Calculated properties

Q: What does r²SCAN give for the deformation-type intrinsic stacking fault (I2) on (0001) in aluminum nitride (AlN) (P6₃mc, #186) (with 10×10²⁰ free holes per cm³)?
A: The normal displacement across the fault (positive for expansion) is 0.075 Å.

Task: estimate the optB86b-vdW on r2SCAN geometries result for a Ti-for-Si substitution (Ti_Si) in tantalum disilicide (TaSi₂) (P6₂22, #180) (remark: not checked against measurements).
Answer: dissolution energy of Ti with elemental bulk Ti and Si as reference states 0.84 eV

Q: What does r2SCAN+rVV10 give for initially bare amorphous InGaZnO4, after replacing 7.7 O per nm² by 2 F each (1.16 nm² cell) (remark: a rebuilt layer, which a real surface needn't reach; one patch of a glass that a learned potential made)?
A: The ΔE_vac vs. the unmodified surface (referenced to the potential deep in the slab) is 1.25 eV.

Q: What does rev-vdW-DF2 give for an ordered monolayer of the thiol C11H25NS (R-SH → RS* + ½ H2, R = 11-aminoundecyl) on bare Cu(111) substrate (3.64 molecules per nm², 1 per cell) (remark: this kind of calculation missed its lab check; without the metal adatoms that real thiolates bind)?
A: The coating thickness t (highest atom of the surface before coating to highest atom of the monolayer, H ignored) is 11.1 Å.